First-principles data

HfZr₅FeAs₂ (space group Amm2) / PBEsol / bulk elastic modulus: 137 GPa
Cs₃H₂F (space group I4/mmm), (100)-oriented surface, 8.7 Å film / HSE06 / IP: 3.45 eV
InAlPSb (space group Pmm2), neutral In monovacancy (site 1 of 3), 24-atom cell / vdW-DF-C09 (remark: doubtful) / net spin magnetization integrated over the cell: 0.008 Bohr magnetons / maximum local spin moment: 0.003 Bohr magnetons
In₃AlAsSb₃ (space group P3m1) / r²SCAN+rVV10+SOC / DOS near E_F (about ±0.4 eV): 0.043 states/eV per atom
Sr3PdSn3Bi2 (space group P-62m), (10-10) surface, 14.1 Å film / r²SCAN+SOC / DOS near E_F (about ±0.2 eV): 0.296 states/eV per atom
Ru₃Pt (space group P6₃/mmc), Pd-for-Ru substitution, 1 in 18 / r2SCAN / energy of substitution: 0.41 eV
Zn₄S₃Te (space group R3m) / r2SCAN / theoretical minimum direct band gap: 0.715 eV
Ba2Bi (space group I4/mmm), neutral Bi vacancy, 30-atom cell, Bi-rich / PBEsol / formation energy E_f: 3.29 eV
RhPdBi4 (space group P4/mmm), (101) surface, 3.9 Å film / PBEsol / E_vac − E_F: 4.27 eV
Nb₂Ti₃C₅ (space group C2/m), (100)-oriented surface, 17.8 Å film / HSE06 / E_vac − E_F: 3.93 eV
Ba3NiO4 (space group R-3c) / mBEEF / maximum local spin moment: 1.376 Bohr magnetons
Cu₂MoSe₄ (space group I4̄2m), neutral Cu monovacancy, 35-atom cell, from the pure elements / rVV10 / formation energy E_f: 1.08 eV
Tl₃FeCl₅ (space group Fmmm) / HSE12s (remark: doubtful) / theoretical largest eigenvalue gap in the neighborhood of the Fermi level: 3.852 eV
MgCd₃S₃Se (space group P1), Bi-for-Cd substitution (next to 3 S and 1 Se), 1 in 12 / AM05 (remark: doubtful: the moment doesn't fit the electron count, so bands are partly filled on this k-mesh) / net spin magnetization integrated over the cell: 0.834 Bohr magnetons / maximum local spin moment: 0.173 Bohr magnetons
wurtzite-stannite Cu₂HgSiSe₄, W-for-Hg substitution, 1 in 4 / r2SCAN / unit cell dimension a: 7.972 Å / b: 6.842 Å / c: 6.542 Å / average distance from the impurity site to the 4 nearest atoms: 2.483 Å / change in average atomic volume: -1.020 %
Ta₂MoN₃ (space group Pmc2₁), (010)-oriented surface, 8.9 Å film / HISS / E_vac − E_F: 4.99 eV